Task: estimate the HSE06 hybrid DFT result for LiSrCuF6 [P312].
Answer: calculated band gap 4.18 eV

Q: What does GFN1-xTB (tight binding) give for B2NP [P-4m2]?
A: The incompressibility is 235 GPa.

Task: estimate the r2SCAN+D4 result for CaLuNO [Pmma].
Answer: V/N 15.9 Å³ per atom

Q: What does rMGGAC give for In2AlGaS4 [I-42m] (keeping the In2AlGaSe4 lattice)?
A: The N(E) within ~0.2 eV of E_F is 0.056 states/eV per atom.

Q: What does r2SCAN meta-GGA give for Ba2CrO4 [I4/mmm]?
A: The elastic tensor component C13 is 61.96 GPa, the elastic tensor component C33 is 167.4 GPa, the elastic tensor component C44 is 38.94 GPa, the highest spin magnetic moment among all atomic sites is 1.847 μ_B, the ν_VRH is 0.310 and the aggregate compressional wave velocity V_P is 4.840 km/s.

Task: estimate the PET-MAD-S 1.6+D3(BJ) (machine-learned potential) result for ZnCd2Al3Bi3Te3 [Cm].
Answer: transverse sound velocity v_t of the polycrystalline aggregate 1.831 km/s and θ_D from the mean sound velocity 191.7 K

Task: estimate the rVV10 result for Zn2SCl2 [P-3m1].
Answer: VRH shear modulus G 17.59 GPa, VRH Young's modulus 45.68 GPa, elastic tensor component C11 97.95 GPa, elastic tensor component C12 37.27 GPa and elastic tensor component C13 15.17 GPa

Task: estimate the DFT (PBEsol) result for Ca2MgCdO4 [Cmmm].
Answer: average electronic part of the relative permittivity 4.428 and n_∞ (orientational average) 2.104

Q: What does PET-OMat-S (machine-learned potential) give for ZrMoSi2 [Pmc2_1]?
A: The incompressibility is 165 GPa.

Q: What does PET-OMat-S (machine-learned potential) give for ZrTaFeAl3 [R3m] (remark: without LO-TO splitting)?
A: The highest phonon wavenumber at q = 0 (without LO–TO splitting) is 490 cm-1.

Task: estimate the r2SCAN meta-GGA result for Cs2KNaOI2 [Immm] ((001) in-plane biaxial strain of +2.4%, no out-of-plane cell relaxation).
Answer: elastic strain energy 5.470 meV/atom and mean biaxial stress (tension positive) 0.894 GPa

Task: estimate the r2SCAN+rVV10 result for La2Cr2O3S2 [I4/mmm] (remark: not the ground state).
Answer: heat of formation -2.54 eV atom⁻¹